Computed values

Within r2SCAN ΔSCF on r2SCAN+rVV10 geometries, a surface As atom (bonded to 3 Ga, and to Si of the adsorbate; 0.3 Å below the adsorbate-free surface's top heavy atom) beside the adsorbed product of the step SiH3(NiPr2) → SiH3* + NiPr2* on bare GaAs(110) (coverage 0.74 per nm²) (remark: its lab check passed, but had no case like this; the product may have lower forms) is found to have an EB(As 3d5/2) − EB(substrate As 3d5/2) of 0.33 eV, an initial-state As 3d5/2 chemical shift referenced to the substrate signal of 0.10 eV and a final-state component of the As 3d5/2 CLS (referenced to the substrate line) of 0.23 eV.